Calculated properties

rev-vdW-DF2//r2SCAN+rVV10 run on bare Cu(111), reaction HfCp(NMe2)3 → C11H22HfN3* + H* (by C-H scission; HfCp(NMe2)3 = (cyclopentadienyl)tris(dimethylamido)hafnium) at a full inhibitor layer of butanoic acid (bound by nPrCOOH → C4H7O2* + ½ H2; 6.1 per nm²), 1.48 nm² cell (remark: not checked against measurements; a surface atom is drawn up, over an unknown barrier; from a constrained structure, not a true saddle; the inhibitors move aside, over an unknown barrier) finished: transition-state energy (relative to the separated reactants) = 3.09 eV, activation barrier (from the adsorbed state) = 3.57 eV, shift of the transition-state energy by the inhibitor (inhibited less uninhibited surface, each at its best site) = 3.43 eV
optB88-vdW//r2SCAN+rVV10 run on bare Ru(0001) surface, reaction HfCp2Me2 → C12H15Hf* + H* (by C-H scission; HfCp2Me2 = bis(cyclopentadienyl)dimethylhafnium) at a full inhibitor layer of aniline (bound by aniline → C6H6N* + ½ H2; 1.9 per nm²), 1.57 nm² cell (remark: not checked against measurements) finished: transition-state energy (relative to the separated reactants) = -0.31 eV, activation barrier (from the adsorbed state) = 0.62 eV, shift of the transition-state energy by the inhibitor (inhibited less uninhibited surface, each at its best site) = 0.65 eV, reaction energy (from the separated reactants to the adsorbed products) = -1.01 eV